Calculated properties

At the r2SCAN, from the optical spectrum level, Ca₃Pd₂PtP₃ [P-62m] shows an intraband plasma frequency of 5.29 eV. According to DFT-r2SCAN, LuPt₂ [Fd-3m] has a net magnetic moment μ of 0.00 μ_B/atom. According to DFT-PBEsol, LuGa₂ [P6/mmm] has a net magnetic moment μ of 0.00 μ_B/atom. At the anisotropic Eliashberg theory in PBEsol level, CuZnSe₂ [I-42d] shows a critical temperature within the anisotropic Migdal–Eliashberg formalism of 0.3 K.